Computed values

When the ligand transfer F* + BCl3 → Cl* + BFCl2, which hands Cl to a top Al atom (originally bonded to 6 F; already with 2 Cl in place of as many F) on α-AlF3(01-12) at its sixfold-coordinated site (1.92 nm² surface cell) is calculated with ωB97M-V//r2SCAN+rVV10 (remark: r2SCAN+rVV10 missed its lab check on barriers; a higher saddle may lie on the way; the barrier may be largely the molecule's release from another site), the reaction barrier with respect to the adsorbed reactant is 2.78 eV, the transition-state energy relative to the separated reactants is 1.67 eV and the activation energy of the reverse reaction, measured from the adsorbed products is 0.15 eV. When the hcp Ru(0001) / L12 Al3Lu(111) junction (stacking from bottom to top, 13:3 coincidence cell, strain ≤ 2.3%, close-packed rows rotated by 16° from one crystal to the next) is calculated with RPBE (remark: the same calculation in r2SCAN missed its lab check; an idealized interface), the work of adhesion between the lower Ru and the upper Al3Lu is 3.27 J m-2. We ran LC-ωPBE-D3(BJ)/SMD//B3LYP-D4 on B–O bond cleavage in BF2-OSi(OH)3 (a borosilicate glass cluster model) by H3PO4 in aqueous solution (associative attack at 1 molar etchant, with 3 more water molecules included explicitly) (remark: this method missed its lab check; in ωB97M-V/SMD it lies below a neighboring minimum, so is no barrier from that side) and found that its ΔG‡ of TS2 (2 H transfers) measured from the separated reactants at 25 °C is -19.5 kJ/mol. When diffusion of the interstitial H along the Σ3 (111)[1-10] symmetric tilt grain boundary in CsCl-type IrAl is calculated with r²SCAN (remark: not checked against measurements), the activation energy for migration along [1-10] is 0.81 eV, the activation energy for migration along [11-2] is 0.81 eV, the excess migration barrier over bulk for the easiest direction is 0.25 eV and the migration barrier in the easiest direction minus the bulk's, plus the segregation energy is -1.38 eV. When HfCp2Cl2 adsorbed on amorphous SiO2 with 4.1 Si-CH3 per nm² (non-dissociative adsorption, θ = 0.69 nm⁻²) is calculated with rev-vdW-DF2//r2SCAN+rVV10 (remark: not checked against measurements; one small patch, and a learned potential made the glass), the adsorption energy, defined as E(adsorbate/surface) − E(surface) − E(free adsorbate) is -0.65 eV. We ran HSE06 on r2SCAN geometries on an O atom (bonded to 2 In and 1 Zn; 2.95 Å from the defect) at interstitial H (charge +1; as a hydroxyl; nearest metals Ga at 2.4 Å, Zn at 2.6 Å, Ga at 3.2 Å, In at 3.2 Å and Ga at 3.4 Å) in amorphous InGaZnO4 of low density (4.75 g/cm³) (remark: such values missed their lab check; a learned potential made the glass; includes a lasting rearrangement of the glass) and found that its C_Q (e²qQ/h) of ¹⁷O is 4.55 MHz. We ran rev-vdW-DF2 on the reaction CH3NH* → CH2NH* + H* on Ru(10-15) and found that its length of the breaking C-H bond in the transition state is 1.49 angstrom, its magnitude of the TS imaginary frequency with the slab atoms held fixed is 816 cm-1, its q_Bader(ads) at the TS is -0.29 e and its change in forward activation energy on including zero-point energy is -0.15 eV. When an ordered alloy with Ga on 1 of 4 Al sites in AlN (P63mc) (wurtzite structure, neutral Al3GaN4 cell of symmetry P3m1, Ga fills whole (0001) planes, in shear on (10-10) along [-12-10], other stresses relaxed) is calculated with r²SCAN (remark: not checked against measurements; earlier instabilities weren't tested), the theoretical shear strength at the first true-stress peak is 20.3 GPa, the engineering shear strain γm corresponding to the stress maximum is 24.5 % and the Δτ_ideal/τ_ideal(pure host) is 2.1 %. When Mo(NMe2)4 adsorbed on bare TiN(100) (coverage 0.86 per nm², intact) is calculated with r2SCAN+rVV10 (remark: this method missed its lab check), the adsorption energy, defined as E(adsorbate/surface) − E(surface) − E(free adsorbate) is -3.27 eV. We ran r2SCAN+rVV10 on a free-standing (110) slab of monoclinic (P21/c) ZrO2 with 8 cation layers (39 Å² surface cell, 3 O swapped for NH on each of the top and bottom faces) (remark: not checked against measurements; sensitive to the arrangement of H; the k-mesh can miss a band edge) and found that its depth of the bulk conduction band minimum below the mean vacuum level of the two faces is 1.28 eV. We ran DD-PBE0 on HSE06 geometries on F on O's site next to interstitial N in monoclinic HfO2 (P21/c) (charge +1, spin 1/2, on the O site with 3 Hf at a mean 2.08 Å, about C1 symmetry, nucleus: Hf with 7 O at 2.07 to 2.29 Å and 1 N at 2.27 Å, 2.27 Å from the atom with the most spin) (remark: this charge is never the stable one) and found that its local spin population from Voronoi analysis is -0.007 electrons. When the aqueous cleavage of the Si-O bond of SiF3-OSi(NH2)3 (a cluster model of silicon oxynitride) by F⁻ (3 further explicit waters, etchant at 1 mol/L, associative path) is calculated with LC-ωPBE-D3(BJ)/SMD//B3LYP-D4 (remark: this method missed its lab check), the G_rel of the reactant complex (RC) at 25 °C, with the infinitely separated reactants set to zero is 41.6 kJ/mol, the free energy of intermediate 1 (adduct) at 25 °C with respect to the separated reactants is -19.8 kJ/mol, the G_rel(TS2) at 25 °C (Si–O bond making, isolated reactants = 0) is 10.2 kJ/mol, the ΔG of the second intermediate vs. separated reactants (adduct, 25 °C) is -9.7 kJ/mol, the ΔG(separated reactants → H-transfer TS3) at 25 °C is -10.0 kJ/mol and the ΔG(INT3, adduct) vs. separated reactants at 25 °C is -29.3 kJ/mol. When a defect pair of a platinum substitutional and an arsenic substitutional in Si (charge 0, spin 1/2, about Cs symmetry, nucleus: Si with 1 Pt at 2.33 Å and 3 Si at 2.33 to 2.40 Å, 2.33 Å from the atom with the most spin, mean of 2 alike) is calculated with PBEsol on HSE06 geometries, the local spin population from Voronoi analysis is 0.116 electrons. When the bond-breaking step that turns adsorbed SiCl2N(CH3)2 into adsorbed SiClN(CH3)2 plus chlorine adatom on Ni/Si-terminated NiSi(111) is calculated with RPBE//rev-vdW-DF2 (remark: not checked against measurements; the surface itself rearranges), the ΔEr (each adsorbed species calculated separately) is -0.41 eV. We ran PBE0-D3(BJ)//ωB97X-D3(BJ) on the gas-phase dissociative ionization e⁻ + MoO2Cl(NEtMe) → MoO2(NEtMe) + Cl⁺ + 2 e⁻ (remark: not checked against measurements) and found that its 0 K thermochemical limit for the reaction is 17.30 eV. When a hafnium substitutional on bismuth in Aurivillius-phase Ta2Bi2SrO9 (Cmc21, orthorhombic) (each chemical potential set to the energy per atom of the pure element) is calculated with rev-vdW-DF2 with HSE06 band edges (remark: not checked against measurements), the defect formation energy with EF halfway between the VBM and CBM is -5.76 eV and the equilibrium charge state for a mid-gap Fermi level is 1 e. When (cyclopentadienyl)tris(dimethylamido)hafnium adsorbed on a-Si2N2O surface with 1.7 NH2 nm⁻², 3.4 OH nm⁻² and 3.4 NH nm⁻² (surface cell area 1.18 nm², p = 10 Pa) is calculated with transition-state theory on ωB97M-V//r2SCAN+rVV10 (remark: not checked against measurements; one patch of a glass that a learned potential made; the slab has a lower form), the log10 of the equilibrium fractional coverage of the molecular (non-dissociated) precursor state at 250 °C, ignoring its reactions is -6.4. When P-doped 4H-SiC (P6₃mc, 0.781% of C sites substituted, 3.8×10²⁰ cm⁻³) (periodic array of neutral dopants, site beside 4 Si (quasi-cubic), at the undoped r2SCAN lattice, a competing form, moved to the site beside 4 Si (hexagonal), site symmetry 3m) is calculated with r²SCAN (remark: not checked against measurements), the energy relative to the preferred configuration with 3m site symmetry is 0.00 eV, the mean bond distance between the phosphorus atom and its first neighbours is 2.145 angstrom, the min. NN distance of P is 2.141 angstrom, the maximum P–ligand bond length is 2.156 angstrom and the off-centre displacement of phosphorus is 0.00 angstrom. When In substituting for one Al atom at a depth of 2.1 Å in Al/Ni-terminated NiAl(110) is calculated with RPBE on rescaled rev-vdW-DF2 geometries (remark: the same calculation in rev-vdW-DF2 missed its lab check on pure metals), the reaction energy of In-for-Al substitution by InH3 gas, with 3/2 H2(g) and solid Al as by-products is -0.06 eV and the ΔE_seg (this site minus the equivalent site at 4.2 Å depth) is 0.06 eV. We ran harmonic transition-state theory on r2SCAN+rVV10//rev-vdW-DF2 on the reaction Al(EtCp)(CH3)2* → Al(CH3)2* + (EtCp)* on Al-terminated RuAl(100) (remark: the same calculation in rev-vdW-DF2 missed its lab check on barriers) and found that its log10 of the forward rate constant in s⁻¹ at 200 °C is 6.2, its log10 of the forward rate constant in s⁻¹ at 300 °C is 7.3, its log10 of the forward rate constant in s⁻¹ at 400 °C is 8.0, its log10 of the reverse reaction rate per site in s⁻¹ at unit coverages and 300 °C is 7.6 and its log10 of the reactive uptake coefficient per gas-surface collision at T = 300 °C is 0.0. We ran B2GP-PLYP-D3(BJ)//ωB97X-D3(BJ) on the gas-phase DEA reaction IrOBr2 + e⁻ → IrOBr + Br⁻ (remark: not checked against measurements) and found that its 0 K thermochemical limit for the reaction is -0.64 eV. When a C atom (in CH3Zn; bonded to 3 H and Zn) of reacted ZnMe2 (split into CH3Zn (on Ir) and CH3 (on Ir)) on Ir(111)-(2×2) with 0.25 ML of O in fcc sites (θ = 0.98 nm⁻²) is calculated with RPBE ΔSCF on r2SCAN+rVV10 geometries (remark: not checked against measurements; other products may be lower), the core-level C 1s binding-energy shift (relative to C bonded to 3 H and Zn in gaseous ZnMe2, after adding the adsorbate-free surface's work function) is -1.27 eV. We ran ωB97M-V//ωB97X-D3(BJ) on gaseous AsH(vinyl)⁺ (cation of: hydrido(vinyl)arsenic) and found that its 2S+1 (ground state) is 1. When SiH2Cl2 adsorbed on the fluorinated α-Al2O3(0001) surface with a bridging F density of 15.3 nm⁻² (non-dissociative adsorption, θ = 0.73 nm⁻²) is calculated with RPA@PBEsol//r2SCAN+rVV10 (remark: not checked against measurements), the adsorption energy, defined as E(adsorbate/surface) − E(surface) − E(free adsorbate) is -0.18 eV.